| formula | symmetry | case | theory | remark | result | experiment |
|---|---|---|---|---|---|---|
| cubic HoCs3Br6 | Fm-3m | - | DFT (PBEsol) | - | magnetic moment 0.40 μB per atom | - |
| trigonal WTiC | P3m1 | P = 2.5 GPa | PET-MAD-S 1.6 (machine-learned potential) | - | lowest optical phonon at the zone centre (negative if imaginary) 174.4 cm⁻¹ | - |
| tetragonal Pt2Co3Mn3 | P4mm | +2.4% uniaxial deformation along [110] | DFT-LDA | not the ground state | density of states within about 0.2 eV of the Fermi level 1.352 states/eV per atom; spin polarisation near the Fermi level -28.30 %; largest spin moment on one atom 3.282 μB | - |
| LuNi2 Laves phase | Fd-3m | +1.6% uniaxial strain along [001] | DFT (PBE) | - | density of states within about 0.2 eV of the Fermi level 0.685 states/eV per atom; energy relative to the unstrained cell 1.184 meV/atom; uniaxial stress, positive in tension 1.790 GPa | - |
| Lu2Ge2O7 | Fd-3m | on the lattice of Lu2Zr2O7 | PBE0 | - | theoretical band gap 4.01 eV | - |
| GaN | - | lattice fixed to that of AlN | GW (G0W0 from PBEsol) | - | theoretical band gap 3.79 eV | unstrained GaN (wurtzite, P63mc): band gap = 3.39 eV (298 K) |
| Zr2W3N5 | I4/mmm | - | DFT (PBEsol) | - | formation energy -0.73 eV per atom | - |
| trigonal Ga3NSb2 | P3m1 | - | DFT (PBE) | - | formation energy 0.17 eV per atom | - |